At the r2SCAN+rVV10 with HSE06 band edges level, a La-for-Sr substitution (La$_{Sr}$) in rock salt SrSe in Fm-3m, #225 (in the growth that favours it most) (remark: further charges may be stable) shows a formation energy with Fermi level in mid gap of -0.82 eV. At the r2SCAN+rVV10 with HSE06 band edges level, a S monovacancy (V$_{S}$) in δ-GeS$_2$ (site 16d at 0 0.25 0.01, in the growth that favours it most) (remark: further charges may be stable) shows a formation energy with Fermi level in mid gap of 0.93 eV. At the r2SCAN+rVV10 with HSE06 band edges level, a Ba monovacancy (V$_{Ba}$) in Ba$_2$MgAs$_2$ in Cmc2$_1$, #36 (site 4a at 0 0.04 0, in the growth that favours it most) shows a formation energy with Fermi level in mid gap of 2.21 eV. At the r2SCAN with HSE06 band edges level, Ba vacancy in Ba3Sn2 in P43212 (site 4a at 0.18 0.18 0, in the growth that favours it most) shows a formation energy with Fermi level in mid gap of 1.06 eV. At the r2SCAN with HSE06 band edges level, a Mg monovacancy (V$_{Mg}$) in MgGa$_2$GeN$_4$ in I-42m, #121 (in the growth that favours it most) shows a formation energy with Fermi level in mid gap of 5.65 eV. At the r2SCAN+rVV10 with HSE06 band edges level, a Te monovacancy (V$_{Te}$) in Cu$_2$CdGeTe$_4$ in I-42m, #121 (in the growth that favours it most) (remark: further charges may be stable) shows a formation energy with Fermi level in mid gap of 1.82 eV. According to r2SCAN with HSE06 band edges, a Ga monovacancy (V$_{Ga}$) in SrLaGaO$_4$ in I4mm, #107 (in the growth that favours it most) has a formation energy with Fermi level in mid gap of 1.83 eV. According to r2SCAN with HSE06 band edges, a Zn monovacancy (V$_{Zn}$) in Zn$_7$P$_{10}$ in Fdd2, #43 (site 16b at 0.11 0.29 0.67, in the growth that favours it most) (remark: further charges may be stable) has a formation energy with Fermi level in mid gap of 1.45 eV. According to r2SCAN+rVV10 with HSE06 band edges, interstitial H in Cd3ZnSe4 in P-43m (in the growth that favours it most) has a formation energy with Fermi level in mid gap of 1.51 eV. According to r2SCAN with HSE06 band edges, interstitial H in CuZnGaSe3 in Cm (in the growth that favours it most) has a formation energy with Fermi level in mid gap of 1.75 eV. At the r2SCAN with HSE06 band edges level, N on P's site in IrP2 in P21/c (site 4e at 0.17 0.12 0.81, in the growth that favours it most) shows a formation energy with Fermi level in mid gap of 2.48 eV. At the r2SCAN+rVV10 with HSE06 band edges level, interstitial Te (Te$_{i}$) in TlBiTe$_2$ in R-3m, #166 (in the growth that favours it most) shows a formation energy with Fermi level in mid gap of 1.38 eV. According to r2SCAN+rVV10 with HSE06 band edges, a N-for-O substitution (N$_{O}$) in C$_{10}$H$_{10}$Na$_2$O$_8$S$_2$ in P2$_1$/c, #14 (site 4e at 0.18 0.61 0.84, in equilibrium with the phases into which the crystal would decompose) has a formation energy with Fermi level in mid gap of 2.35 eV. At the r2SCAN with HSE06 band edges level, a Ce-for-Al substitution (Ce$_{Al}$) in AlN (in the growth that favours it most) shows a formation energy with Fermi level in mid gap of 3.03 eV. At the r2SCAN with HSE06 band edges level, a Sr-for-K substitution (Sr$_{K}$) in K$_4$(H$_2$P$_2$O$_7$)$_2$·H$_2$O in C2/c, #15 (site 8f at 0.22 0.41 0.37, in the growth that favours it most) (remark: further charges may be stable) shows a formation energy with Fermi level in mid gap of 0.93 eV. According to r2SCAN+rVV10 with HSE06 band edges, interstitial S (S$_{i}$) in 3R-MoSeS in R3m, #160 (in the growth that favours it most) has a formation energy with Fermi level in mid gap of 3.40 eV. At the r2SCAN with HSE06 band edges level, a Cd monovacancy (V$_{Cd}$) in Cd$_5$OS$_4$ in I-4m2, #119 (site 4e at 0 0 0.22, in the growth that favours it most) (remark: further charges may be stable) shows a formation energy with Fermi level in mid gap of 2.56 eV. At the r2SCAN+rVV10 with HSE06 band edges level, a F-for-S substitution (F$_{S}$) in HfSnS$_3$ in Pnma, #62 (site 4c at 0.17 0.25 0.49, in the growth that favours it most) shows a formation energy with Fermi level in mid gap of 0.66 eV. According to r2SCAN with HSE06 band edges, a F monovacancy (V$_{F}$) in Hg$_2$(AsO$_4$)F in C2/c, #15 (in equilibrium with the phases into which the crystal would decompose) has a formation energy with Fermi level in mid gap of -0.16 eV. At the r2SCAN with HSE06 band edges level, an Ag monovacancy (V$_{Ag}$) in Ag$_2$GaBSe$_4$ in I-4, #82 (site 2c at 0 0.5 0.25, in the growth that favours it most) shows a formation energy with Fermi level in mid gap of -0.15 eV. According to r2SCAN+rVV10 with HSE06 band edges, a Si-for-Ga substitution (Si$_{Ga}$) in Ga$_2$TeS$_2$ in I4$_1$md, #109 (in the growth that favours it most) (remark: further charges may be stable) has a formation energy with Fermi level in mid gap of 0.87 eV. At the r2SCAN with HSE06 band edges level, an Y-on-Cu antisite (Y$_{Cu}$) in Y$_3$CuSiS$_7$ in P6$_3$, #173 (in the growth that favours it most) (remark: further charges may be stable) shows a formation energy with Fermi level in mid gap of 1.93 eV. According to r2SCAN+rVV10 with HSE06 band edges, a Pb-for-Bi substitution (Pb$_{Bi}$) in BiIn$_3$Te$_6$ in P2$_1$/m, #11 (in the growth that favours it most) (remark: further charges may be stable) has a formation energy with Fermi level in mid gap of -0.05 eV. According to r2SCAN+rVV10 with HSE06 band edges, a La-for-Hg substitution (La$_{Hg}$) in Cu$_2$HgSiTe$_3$S in Cm, #8 (in the growth that favours it most) has a formation energy with Fermi level in mid gap of 1.81 eV.